## orthorhombic perovskite calcium ruthenium trioxide
DFT-r2SCAN results
site magnetic moment (max.): 1.13 μB
saturation magnetic polarisation J$_s$: 0.41 T
magnitude of the spin polarisation P at the Fermi energy: 100 %
energy by which FM order is favored over the best competing order: 35 meV per magnetic atom

## spinel cobalt gallate
DFT-HSE06 results
site magnetic moment (max.): 2.53 μB
saturation magnetic polarisation J$_s$: 0.00 T
energy by which FM order is favored over the best competing order: -8 meV per magnetic atom

## Mn$_2$Se$_3$ [C2/m, #12]
r2SCAN+rVV10 results
site magnetic moment (max.): 4.09 μB
saturation magnetic polarisation J$_s$: 0.88 T
magnitude of the spin polarisation P at the Fermi energy: 100 %
energy by which FM order is favored over the best competing order: 28 meV per magnetic atom

## Y$_3$TcO$_7$ [Amm2, #38]
DFT-r2SCAN results
site magnetic moment (max.): 0.99 μB
saturation magnetic polarisation J$_s$: 0.00 T
energy by which FM order is favored over the best competing order: -30 meV per magnetic atom